the reaction CO2* → CO* + O* on Hf/N-terminated HfN(100) by optB88-vdW//rev-vdW-DF2 (remark: not checked against measurements) => reaction energy (each species adsorbed separately) -0.05 eV
Al(111) clean surface, reaction F* + BF2* → BF3 (ligand's removal by a reducing agent's fragment; following BF3 → BF2* + F*; the grafted B is bonded to one Al of the surface), surface cell area 1.10 nm² by RPBE//r2SCAN+rVV10 (remark: not checked against measurements) => reaction energy (to the separated products) -0.58 eV, reaction energy (to the adsorbed products, before desorption) 0.06 eV